DFT results

Within r2SCAN, Li2CuAl (F-43m) is found to have a crystallographic density Dx of 3.19 g/cm3, a ΔE vs. competing phases of 9 meV per atom, a cohesion energy of 2.83 eV per atom and an electronic density of states at the Fermi level N(EF) of 0.31 per eV per atom.
Within r2SCAN+rVV10, InCl (indium(I) chloride) (#129) is found to have a crystallographic density Dx of 4.39 g/cm3, a ΔE vs. competing phases of 34 meV per atom and a cohesion energy of 2.96 eV per atom. When InCl (P213) is measured, the density is 4180 kg/m³ (298 K) and the cohesive energy is 2.95 eV per atom.
Within r2SCAN, Al3C4 (#194) is found to have a crystallographic density Dx of 2.71 g/cm3, a ΔE vs. competing phases of 288 meV per atom, a cohesion energy of 5.77 eV per atom and an electronic density of states at the Fermi level N(EF) of 0.16 per eV per atom.
Ag14Sb12O37 (R3) was studied in LDA, where its crystallographic density Dx equals 7.28 g/cm3 and its electronic density of states at the Fermi level N(EF) equals 0.03 per eV per atom.
wurtzite-derived zinc antimony nitride was studied in r2SCAN, where its crystallographic density Dx equals 6.32 g/cm3, its ΔE vs. competing phases equals 64 meV per atom and its cohesion energy equals 3.29 eV per atom.
Within r2SCAN+rVV10, RbK2BiSe3 (#198) is found to have a crystallographic density Dx of 4.27 g/cm3, a ΔE vs. competing phases of -13 meV per atom and a cohesion energy of 3.04 eV per atom.
Ag7BiCu8Al16S32 (#35) was studied in r2SCAN, where its crystallographic density Dx equals 3.81 g/cm3, its ΔE vs. competing phases equals 85 meV per atom and its cohesion energy equals 4.07 eV per atom.
DyNi4As2 (P42/mnm) was studied in r2SCAN, where its crystallographic density Dx equals 9.40 g/cm3, its ΔE vs. competing phases equals 5 meV per atom and its electronic density of states at the Fermi level N(EF) equals 0.72 per eV per atom.
Within r2SCAN, La3Mg3HfTaO12 (#1) is found to have a crystallographic density Dx of 6.90 g/cm3, a ΔE vs. competing phases of 61 meV per atom and a cohesion energy of 6.69 eV per atom.
Within r2SCAN+rVV10, Nb3VO6(SO4)4 (#2) is found to have a crystallographic density Dx of 3.04 g/cm3, a ΔE vs. competing phases of 37 meV per atom and a cohesion energy of 5.35 eV per atom.
Within r2SCAN+rVV10, Sc5GeTa18S36 (P312) is found to have a crystallographic density Dx of 6.98 g/cm3, a ΔE vs. competing phases of 7 meV per atom, a cohesion energy of 6.25 eV per atom and an electronic density of states at the Fermi level N(EF) of 0.08 per eV per atom.
Within r2SCAN+rVV10, RbNaLi6Si8O20 (C2/m) is found to have a crystallographic density Dx of 2.57 g/cm3, a ΔE vs. competing phases of 26 meV per atom and a cohesion energy of 5.80 eV per atom.
Sr2Ge (P-62m) was studied in r2SCAN-L, where its crystallographic density Dx equals 4.09 g/cm3 and its electronic density of states at the Fermi level N(EF) equals 0.02 per eV per atom.
Within r2SCAN, AuSc23Se24S24 (P1) is found to have a crystallographic density Dx of 4.14 g/cm3, a ΔE vs. competing phases of 90 meV per atom and a cohesion energy of 4.77 eV per atom.
Within r2SCAN, YBi3O6 (#229) is found to have a crystallographic density Dx of 8.12 g/cm3, a ΔE vs. competing phases of 114 meV per atom and a cohesion energy of 4.64 eV per atom.
Sr3MoO6 (#14) was studied in r2SCAN, where its crystallographic density Dx equals 5.32 g/cm3, its ΔE vs. competing phases equals -18 meV per atom and its cohesion energy equals 5.68 eV per atom.